Calculated properties

A (102) slab of famatinite (Cu3SbS4) was studied in RPBE (remark: relaxed again to a volume 9% larger than its try's), where its *OH adsorption energy ΔE from RPBE equals 0.79 eV, its *OOH adsorption energy ΔE from RPBE equals 4.12 eV and its RPBE adsorption energy difference (OH minus OOH) equals -3.329 eV.